First-principles data

r2SCAN run on La3PdCu3 in Imm2 finished: volume per atom = 23.8 Å3/atom
r²SCAN+rVV10 run on AuInI4 in C2/c, #15 finished: D_calc = 5.57 g cm⁻³, decomposition energy (negative if stable) = 61 meV atom⁻¹, E_coh = 2.41 eV atom⁻¹
r²SCAN+rVV10 run on rhombohedral BiAlO3 in R3c, #161 finished: volume per atom = 11.0 Å3/atom
r²SCAN+rVV10 run on Nb14S5 in Pnma, #62, (201) slab finished: γ_surf = 2.06 J/m2
r2SCAN run on Y2Al3Si in Pmm2, #25 finished: shear modulus = 51 GPa, E-modulus = 126 GPa
r2SCAN run on 211 MAX phase Ta2AlC, (0001) slab (remark: on the Ta side of (0001), with the saddle 0.34 eV below the gas) finished: dissociative adsorption barrier of gas-phase NH3 (r2SCAN) = 0.00 eV
r2SCAN run on LiPd2Ag3 in Cmmm, #65, (131) slab finished: work function Φ = 4.42 eV
DD-RSH-CAM, as a correction to r²SCAN run on LaYO2(O2) in Cm, (010) surface (remark: a learned potential puts a cut that couldn't be used 0.33 J/m² lower) finished: DD-RSH-CAM ionization potential = 6.32 eV, EA (DD-RSH-CAM) = -0.64 eV
r2SCAN run on ZrFeCo in Imma, #74, (211) slab finished: γ_surf = 2.26 J/m2
HSE06 run on NaSCN (sodium thiocyanate) in Pnma, #62 finished: net spin moment = 0.00 Bohr magnetons per atom
r2SCAN run on MnRhSi in Pnma, #62 finished: r.m.s. velocity on the Fermi surface = 4.60 10⁵ m/s, plasma frequency for light polarized along a = 3.16 eV, b-axis plasma frequency = 3.52 eV, plasma frequency for light polarized along c = 3.06 eV
r²SCAN+rVV10 run on ScTe3 in P2_1/m, #11 finished: net spin moment = 0.00 Bohr magnetons per atom
r2SCAN run on Sc4As3 in I-43d, #220 finished: formation energy = -1.35 eV atom⁻¹
HSE06 run on Hg2BeTe3 in Cmc21 finished: calculated minimum direct band gap = 1.21 eV, calculated energy gap including spin-orbit interaction = 0.92 eV
r2SCAN run on ZrNbTc2 in Fm-3m, #225, (331) slab finished: γ_surf = 2.80 J/m2
r2SCAN run on wolframite-type magnesium tungstate finished: D_calc = 6.91 g cm⁻³, decomposition energy (negative if stable) = -99 meV atom⁻¹, E_coh = 6.15 eV atom⁻¹; vs expt.: density 6.89 g/cm³
HSE06 run on Nd3SbO7 in Cmcm, #63 (remark: 4f levels left out) finished: calculated VBM–CBM gap = 4.63 eV
HSEsol run on Tl24HgZn7Cl40 in I-4m2 finished: calculated energy gap including spin-orbit interaction = 3.23 eV, D_calc = 5.85 g cm⁻³, decomposition energy (negative if stable) = 3 meV atom⁻¹
r2SCAN run on LaB2C2 in P4/mbm, no spin finished: D_calc = 5.27 g cm⁻³, E_coh = 6.83 eV atom⁻¹, density of states at the Fermi level = 0.178 per eV per atom
r2SCAN run on Rh3ZnAl2 in P-3m1, #164 finished: net spin moment = 0.00 Bohr magnetons per atom
r2SCAN run on K16Na16SiO3(TeO3)15 in P3, #143 finished: net spin moment = 0.00 Bohr magnetons per atom
the study of doping limits (r²SCAN, against HSE06's band edges) run on KEr2CuSe4 in Cmcm, #63 finished: n-type Fermi-level pinning position below the conduction band edge = 0.52 eV, p-type doping limit above the VBM = -0.32 eV
r2SCAN run on Bi2OF4 in C2/c, #15 finished: net spin moment = 0.00 Bohr magnetons per atom
r2SCAN run on Mn3FeP4 in Pm, #6 finished: D_calc = 5.93 g cm⁻³, decomposition energy (negative if stable) = 4 meV atom⁻¹, E_coh = 4.01 eV atom⁻¹, density of states at the Fermi level = 0.36 per eV per atom